Calculated properties

Calculations on Ru(CH3C(CH)CHC(CH2)CH3) on the Ru(0001) surface with rev-vdW-DF2 yield a net Bader charge on the adsorbate of -0.52 e, a work function change on adsorption (one adsorbate per 1.02 nm²) of -1.10 eV and a highest harmonic wavenumber of the adsorbate of 3068 cm-1.
Calculations on TiCl2 on the mixed silicon/titanium-terminated Ti5Si3 (0001) surface with rev-vdW-DF2 (remark: the program warned about an electronic state; some starts fell apart, so it may be short-lived) yield a net Bader charge on the adsorbate of -0.10 e, a work function change on adsorption (one adsorbate per 1.44 nm²) of 0.11 eV and a highest harmonic wavenumber of the adsorbate of 305 cm-1.
With r2SCAN+rVV10, we obtain for SiH(NMe2)3 adsorbed on bare Pt(111) (coverage 0.94 per nm², intact) (remark: at best metastable, as a reacted form is lower in r2SCAN+rVV10) a net Bader charge on the adsorbate of 0.46 e and a work function change on adsorption of -1.84 eV.
Calculations on CHC(CF3)O* on Ir(211) with rev-vdW-DF2 yield a net Bader charge on the adsorbate of -0.51 e, a work function change on adsorption (one adsorbate per 1.09 nm²) of 0.13 eV and a highest harmonic wavenumber of the adsorbate of 3000 cm-1.